Calculations on PtZnGa2 (P-3m1) with DFT-PBE yield a near-Fermi-level density of states (DOS, window half-width ≈ 0.2 eV) of 0.460 states/eV per atom, a mean Fermi velocity ⟨vF⟩ of 8.267 10⁵ m/s, a C11 of 78.31 GPa, a C12 of 79.93 GPa, a C13 of 67.04 GPa and a C33 of 172.6 GPa. With DFT-PBE, we obtain for ruthenium tetraboride (RuB₄) (Pnnm, No. 58) (at the lattice parameters of FeB₄) a near-Fermi-level density of states (DOS, window half-width ≈ 0.2 eV) of 0.236 states/eV per atom. With DFT-r2SCAN, we obtain for Hf₂NO (R-3m, No. 166) a near-Fermi-level density of states (DOS, window half-width ≈ 0.2 eV) of 0.367 states/eV per atom and a mean Fermi velocity ⟨vF⟩ of 7.439 10⁵ m/s. Calculations on Ag₂Ni₃Sn₂ (Cm, No. 8) (-4.5% (010) biaxial strain) with LAK yield a near-Fermi-level density of states (DOS, window half-width ≈ 0.2 eV) of 0.524 states/eV per atom.